Calculated properties

compound & space group & system & theory & remark & result \\
\hline
Cs3MnO3 & P-1 & at 300 K & r2SCAN+U & - & lattice thermal conductivity along the a axis 0.90 W/(m·K); phonon thermal conductivity along b 0.77 W/(m·K); phonon thermal conductivity parallel to c 0.81 W/(m·K) \\
Ba2Mn2Bi2O & P63/mmc & at 600 K & r2SCAN+rVV10 & - & κ_lat 1.6 W/(m·K); kL (no isotope scattering) 1.7 W/(m·K); lattice thermal conductivity of a polycrystal with 100 nm grains 1.3 W/(m·K); phonon thermal diffusivity Dph 1.1 mm²/s; CV/V 1.44 MJ/(m³ K); mode-heat-capacity-weighted average anharmonic linewidth as a percentage of frequency 3.3 \\
TaTe4 (tantalum tetratelluride) & P4/ncc & at 300 K & r2SCAN+rVV10 & metallic, and in good metals electrons carry most of the heat; the lattice part leaves out scattering by electrons, so may be too high & lattice thermal conductivity along the a axis 2.5 W/(m·K); phonon thermal conductivity along b 2.5 W/(m·K); phonon thermal conductivity parallel to c 6.0 W/(m·K) \\
CoV2S6 & C2/m & at 600 K & r2SCAN+rVV10 & metallic, and in good metals electrons carry most of the heat; the lattice part leaves out scattering by electrons, so may be too high & κ_lat 8.6 W/(m·K); kL (no isotope scattering) 8.6 W/(m·K); lattice thermal conductivity of a polycrystal with 100 nm grains 5.9 W/(m·K); phonon thermal diffusivity Dph 3.7 mm²/s; CV/V 2.33 MJ/(m³ K); mode-heat-capacity-weighted average anharmonic linewidth as a percentage of frequency 1.9 \\
Cu3TaTeSe2S & Cm & at 300 K & DFT (r2SCAN) & - & κ_lat 4.4 W/(m·K); kL (no isotope scattering) 4.4 W/(m·K); lattice thermal conductivity of a polycrystal with 100 nm grains 2.4 W/(m·K); phonon thermal diffusivity Dph 2.6 mm²/s; CV/V 1.69 MJ/(m³ K); mode-heat-capacity-weighted average anharmonic linewidth as a percentage of frequency 2.0 \\
TaS3 (tantalum trisulfide) & P21/m & at 300 K & r2SCAN+rVV10 & - & κ_lat 6.6 W/(m·K); kL (no isotope scattering) 6.6 W/(m·K); lattice thermal conductivity of a polycrystal with 100 nm grains 3.3 W/(m·K); phonon thermal diffusivity Dph 3.4 mm²/s; CV/V 1.95 MJ/(m³ K); mode-heat-capacity-weighted average anharmonic linewidth as a percentage of frequency 2.4 \\
FeRuO4 & I41md & at 600 K & r2SCAN+U & - & lattice thermal conductivity along the a axis 6.7 W/(m·K); phonon thermal conductivity along b 6.7 W/(m·K); phonon thermal conductivity parallel to c 7.6 W/(m·K) \\
SrCaMgAsP & Cmc21 & at 300 K & r2SCAN+rVV10 & - & κ_lat 3.0 W/(m·K); kL (no isotope scattering) 3.0 W/(m·K); lattice thermal conductivity of a polycrystal with 100 nm grains 2.0 W/(m·K); phonon thermal diffusivity Dph 2.0 mm²/s; CV/V 1.52 MJ/(m³ K); mode-heat-capacity-weighted average anharmonic linewidth as a percentage of frequency 1.5 \\